β-Ga<sub>2</sub>O<sub>3</sub>, selenium at the oxygen position, O site, CN = 4 (Ga), d<sub>avg</sub> = 2.01 Å, M = 0 μB (q = +6), 1 μB (q = +5) by HISS (remark: it has rearranged away from the named sites; one charge is never the lowest (negative U); an unsure charge correction; the host also self-traps holes; such values missed their lab check) -> vertical absorption energy for exciting a valence band electron to the defect at charge +6 4.22 eV
cubic Y<sub>2</sub>O<sub>3</sub>, aluminum at the yttrium position, Y site, CN = 6 (O), d<sub>avg</sub> = 2.28 Å, M = 2 μB (q = +2), 1 μB (q = +1) by HISS (remark: the host also self-traps holes; such values missed their lab check) -> vertical absorption energy for exciting a valence band electron to the defect at charge +2 2.58 eV